DFT results

* Y$_{4}$Ir$_{3}$Ge (Pmm2, no. 25): r²SCAN resistivity times mean free path along worst axis 77.2 ×10⁻¹⁶ Ω m²
* Cu$_{3}$(PF$_{6}$)F$_{6}$ (Im$\bar{3}$m, no. 229): r²SCAN plasma frequency 0.85 eV, rms Fermi velocity 0.77 ×10⁵ m/s, resistivity times mean free path 54.1 ×10⁻¹⁶ Ω m²